Computed values

Q: What does r²SCAN give for GaAl5P4As2 in Cm, No. 8 (-1% equibiaxial strain in (001))?
A: The atomic volume is 21 Å³ per atom.

Task: estimate the HSE result for Cs2ThI6 in Fm-3m, No. 225.
Answer: lattice parameter along the a axis 12.28 Å, theoretical density 4.515 g/cm^3 and average nearest-neighbor distance 3.346 Å

Task: estimate the PBEsol+DMFT result for Ti4Nb4Ta4CoCu3 in P-43m.
Answer: highest long-lived on-site d-electron moment in the paramagnetic (PM) phase 0.627 μ_B, largest instantaneous d-electron local moment 1.760 μ_B and quasiparticle mass enhancement 1.334

Task: estimate the r²SCAN result for LaSb2O4Cl in P4/mmm, No. 123.
Answer: elastic Debye temperature θD 293.5 K

Q: What does sX-LDA give for C3H2F6O4S2 in P2_1, No. 4?
A: The calculated energy gap is 7.1 eV.

Q: What does r²SCAN+rVV10 give for V5W2Cr in I4/mmm, No. 139 (under 12 GPa pressure)?
A: The D(E) averaged from about 0.2 eV below to about 0.2 eV above EF is 1.026 states/eV per atom.

Q: What does r²SCAN give for Mo2ZnO4 in Fd-3m, No. 227?
A: The atomic volume is 11 Å³ per atom.

Task: estimate the rVV10 result for 1T-VSe2 in P-3m1 (at 0.5 GPa).
Answer: D(E) averaged from about 0.2 eV below to about 0.2 eV above EF 0.543 states/eV per atom, Fermi velocity averaged over the Fermi surface 2.865 10⁵ m/s, near-EF spin polarization 5.71 %, VRH shear modulus G 25.04 GPa, Young's modulus (Voigt–Reuss–Hill average) 62.53 GPa and elastic constant C11 105.3 GPa

Q: What does GGA-PBEsol give for Fe3Co3Pd2 in P4mm, No. 99 (under 12 GPa pressure)?
A: The D(E) averaged from about 0.2 eV below to about 0.2 eV above EF is 0.693 states/eV per atom, the near-EF spin polarization is -53.56 % and the largest atomic spin magnetic moment is 2.779 μ_B.

Q: What does GAM give for Cs2InF5 in P4/mmm, No. 123 (+1.5% equibiaxial strain in (001))?
A: The E_strained − E_unstrained is 0.691 meV atom⁻¹ and the avg. in-plane stress (+ = tension) is 0.456 GPa.

Q: What does rSCAN give for TaW6Nb in P4/mmm, No. 123?
A: The formation energy per atom is -0.1 eV/atom.

Q: What does SOGGA11 give for Zr3ZnP in Cmcm, No. 63 (at the lattice parameters of Zr3SiP)?
A: The D(E) averaged from about 0.2 eV below to about 0.2 eV above EF is 1.022 states/eV per atom.